Formula & Functional & Remark & Binding energy of the free neutral atom to the sheet (positive if bound) [eV] \\
\hline
Se_ad on free-standing puckered single-layer GeSe & r2SCAN+rVV10 & not checked against measurements & 2.48 \\
an adatom of Na on free-standing monolayer 2H-WSe2 & DFT-HSE06 & depends on the cell's size; not checked against measurements & 0.54 \\
single Al adatom on a freestanding 1T-SnSe₂ monolayer & DFT-HSE06 & depends on the cell's size; not checked against measurements & 3.94 \\
Ru adatom defect in free-standing monolayer WS₂ (2H phase) & r2SCAN+rVV10 & not checked against measurements & 2.53 \\
single Cl adatom on a freestanding 1T-SnS₂ monolayer & rev-vdW-DF2 & not checked against measurements & 0.97 \\
an adatom of Pd on free-standing monolayer 2H-MoS2 & r2SCAN+rVV10 & not checked against measurements & 2.65 \\
interstitial vanadium inside the layer in free-standing monolayer 2H-MoTe2 & rev-vdW-DF2 & not checked against measurements & 4.54 \\
an adatom of F on free-standing monolayer SnO & rev-vdW-DF2 & not checked against measurements & 3.32 \\
lithium ad-atom on a free-standing single sheet of hexagonal BN & r2SCAN+rVV10 & not checked against measurements & 0.15 \\
an adatom of Sb on free-standing monolayer 1T-HfS2 & r2SCAN+rVV10 & not checked against measurements & 0.52 \\
Sn adatom on free-standing monolayer GaS & DFT-HSE06 & not checked against measurements & 0.48 \\
single Al adatom on a freestanding 1T-ZrS₂ monolayer & r2SCAN+rVV10 & depends on the cell's size; not checked against measurements & 2.71 \\
Se atom at an interstitial site inside a suspended 2H-MoSe₂ monolayer & r2SCAN+rVV10 & the same atoms are lower as another defect; not checked against measurements & -2.77 \\
F_ad on free-standing puckered single-layer GeS & DFT-HSE06 & not checked against measurements & 2.94 \\
W adatom at the Se surface of suspended single-layer Janus 2H-WSSe & DFT-HSE06 & the same atoms are lower as another defect; not checked against measurements & 0.54 \\
an adatom of Sb on free-standing monolayer 1T-ZrSe2 & rev-vdW-DF2 & a carrier spreads over the cell; its spin or shape changed in this method; not checked against measurements & 1.40 \\
an adatom of Au on the Se face on free-standing monolayer MoSSe (Janus 2H) & rev-vdW-DF2 & not checked against measurements & 0.91 \\
freestanding monolayer β-antimonene with one adsorbed O atom & r2SCAN+rVV10 & depends on the cell's size; not checked against measurements & 4.25 \\
Au adatom on free-standing monolayer GaSe & r2SCAN+rVV10 & not checked against measurements & 0.93 \\
interstitial Ga inside the layer in free-standing monolayer GaTe & rev-vdW-DF2 & the same atoms are lower as another defect; not checked against measurements & 0.97 \\
adatom of F on free-standing pentagonal monolayer PdS₂ & DFT-HSE06 & not checked against measurements & 1.52 \\
O adatom on free-standing monolayer TiS₃ & rev-vdW-DF2 & the same atoms are lower as another defect; not checked against measurements & 3.53 \\
an adatom of Cl on free-standing monolayer PdSe2 (pentagonal) & r2SCAN+rVV10 & not checked against measurements & 1.59 \\
single Ti adatom on a freestanding 1T-PtS₂ monolayer & rev-vdW-DF2 & the same atoms are lower as another defect; not checked against measurements & 5.43 \\